We ran ωB97X-D3(BJ) on the bimolecular oxidative-addition reaction between NiCl2(g) and HBr(g) producing NiHBrCl2(g) (remark: spin-contaminated; a species has a lower, rearranged form) and found that its separation in the product of the bromine and hydrogen atoms whose bond was cleaved is 3.87 angstrom, its Mayer bond order of the broken Br-H bond in the product is 0.03, its d(Ni–Br) of the new bond in the product is 2.46 angstrom, its MBO(Ni–Br) for the new bond in the product is 0.45, its d(Ni–H) of the new bond in the product is 1.42 angstrom and its MBO(Ni–H) for the new bond in the product is 0.77.
We ran ωB97X-D3(BJ) on the pre-reactive complex for the oxidative addition reaction Ru(CO)4 + HBr → RuHBr(CO)4 in the gas phase (singlet) and found that its Br–H distance (bond broken in the reaction) is 1.43 angstrom, its MBO(Br–H) for the bond broken during the reaction is 0.95, its separation of the ruthenium and bromine atoms between which the reaction forms a bond is 2.66 angstrom, its Mayer bond order (MBO) of the Ru–Br bond created during the reaction is 0.43, its separation of the ruthenium and hydrogen atoms between which the reaction forms a bond is 3.31 angstrom and its Mayer bond order (MBO) of the Ru–H bond created during the reaction is 0.00.